When 1T-TiTe₂ is calculated with r2SCAN+D3(BJ), the N(E) within ~0.2 eV of EF is 0.419 states/eV per atom and the mean carrier speed at the Fermi energy is 4.040 10⁵ m/s.

When WVC₂ (Amm2) is calculated with SCAN (remark: doubtful: it includes the strain energy of another functional's geometry), the formation energy is -0.12 eV/atom.